HSE06-D3(BJ)//r2SCAN+rVV10 with a ωB97M-V cluster correction run on α-cristobalite SiO2(101) surface with 4.9 NH2 groups per nm², etch step (*O)2SiF2 + HCl(g) → (*O)SiClF2 + *OH (HCl breaking the Si-O back bond; once the site has reacted with 1 HF), 1.63 nm² cell (remark: r2SCAN+rVV10 missed its lab check on barriers; the surface is metastable, as it has a lower form) finished: transition-state energy minus the sum of the isolated reactant energies = 1.07 eV, E_a,rev (from an intermediate) = 0.73 eV